amorphous InGaZnO₄ with a low mass density of 5.53 g cm⁻³, Zn atom (bonded to 4 O; 2.01 Å from the defect) at an O vacancy (charge +2; the missing O was bonded to 2 Ga and 1 Zn; nearest metals Ga at 1.8 Å, Zn at 2.0 Å, Ga at 2.1 Å, Ga at 3.3 Å and Ga at 3.7 Å); HSE06 on r²SCAN geometries (remark: such values missed their lab check; a learned potential made the glass; the sign means little, as η is near 1); C_Q (e²qQ/h) of ⁶⁷Zn 20.5 MHz
a-SiO₂ with 4.1 F/nm², reaction HfCp(NMe2)3 → Hf(C5H5)(NMe2)2* + NMe2* (opening one of the surface's Si-O bonds; HfCp(NMe2)3 = (cyclopentadienyl)tris(dimethylamido)hafnium), 1.45 nm² surface unit cell, gas-phase pressure of 10 Pa; transition-state theory on r²SCAN+rVV10 (remark: this method missed its lab check on sticking probabilities; one patch of a glass that a learned potential made; the product can fall back, so it assumes a further step that takes 1 s; the slab has a lower form; with estimated vibrations); log10 of net reaction events per site per second at 150 °C, disregarding competing reactions -0.4; log10 of net reaction events per site per second at 250 °C, disregarding competing reactions -3.8; log10 of net reaction events per site per second at 350 °C, disregarding competing reactions -6.1; log10 of net reaction events per site per second at 450 °C, disregarding competing reactions -7.7